Simulation summary

| Crystal | Space group | Case | Theory | Remark | Result |
|---|---|---|---|---|---|
| disordered RuO₂ on Ru(0001) with an OH density of 3.8 nm⁻² (ruthenium native-oxide model) | - | reaction MoOCl4 → MoOCl3* + Cl*, simulation cell cross-section 1.57 nm² | optB88-vdW//r²SCAN+rVV10 | r2SCAN+rVV10 missed its lab check on barriers; a lower path may exist; a structure isn't fully relaxed; includes a rearrangement of the surface; its electronic state is in doubt; one patch of a glass that a learned potential made | surface reaction barrier starting from the adsorbed state 0.85 eV |
| amorphous phase of In-Ga-Zn-O with 5:1:3 cation stoichiometry | - | Zn atom (bonded to 4 O at 1.97 to 2.01 Å), quenched structure 2, no defects | LAK on r²SCAN geometries | such values missed their lab check; a learned potential made the glass | electric quadrupole interaction constant C_Q(⁶⁷Zn) 20.4 MHz |
| RuCp2 adsorbed on β-Si3N4(0001) with 6.0 F and 6.0 NH per nm² | - | non-dissociative adsorption, θ = 0.67 nm⁻² | RPBE-D3//r²SCAN+rVV10 | not checked against measurements | adsorbate binding energy E_b (more negative = stronger binding) -0.47 eV |
| interstitial N₂ in amorphous Ga-Zn-O (Ga:Zn = 1:1) | - | located by a void, where at net charge 0 it sits as N₂ in molecular form, one N free of metal bonds and the other forming a 2.29 Å Zn–N bond, electron chemical potential at the CBM, referred to gaseous N₂ | r2SCAN | a learned potential made the glass; not checked against measurements; without dispersion; one site in one model | defect formation energy E^f[X^q] for q = 0 1.35 eV |
| amorphous SiO2 with 4.1 OH per nm² | - | reaction O-[C5H13O2Si]* + Hf(MeCp)2Me(OMe) → O-Hf(MeCp)2(OMe)* + [C5H13O2Si]Me (Hf(MeCp)2Me(OMe) = methoxo(methyl)bis(methylcyclopentadienyl)hafnium) at a full inhibitor layer of trimethoxy(propyl)silane (bound by Si(nPr)(OMe)3 + H* → SiC5H13O2* + CH4O; 2.8 per nm²), less one molecule per cell,, 1.45 nm² cell, gas at 10 Pa | transition-state theory on HSE06-D3(BJ)//r²SCAN+rVV10 | not checked against measurements; a spectator ligand has slipped on or left its metal; an unconfirmed saddle; one patch of a glass that a learned potential made; the separated products may be too high; the slab has a lower form; with estimated vibrations | lg(r_net / s⁻¹) per site, competing pathways excluded, T = 150 °C -23.9; lg(r_net / s⁻¹) per site, competing pathways excluded, T = 250 °C -19.9; lg(r_net / s⁻¹) per site, competing pathways excluded, T = 350 °C -17.2 |
| Mo | Im-3m | C trapped at a vacancy, C next to 5 Mo | r2SCAN | not checked against measurements | vacancy trapping energy of interstitial carbon neglecting zero-point energy (positive when trapping is favorable) 1.65 eV; E_bind(C_i–vacancy) incl. ZPE (attraction positive) 1.67 eV |
| Ca and Hf co-doped wurtzite GaN (8.33% and 8.33% of cation sites, respectively) | - | (0001)-oriented film at 0% biaxial strain, single Ga₄₀Ca₄Hf₄N₄₈ special quasirandom structure | r2SCAN | not checked against measurements | lattice parameter a 3.270 Å; cell length c 5.236 Å |
| gas-phase ZnCl(OH) fragmenting into Zn(OH) and atomic chlorine | - | - | CCSD(T)//ωB97X-D3(BJ) | not checked against measurements | BDE(0 K) 4.56 eV |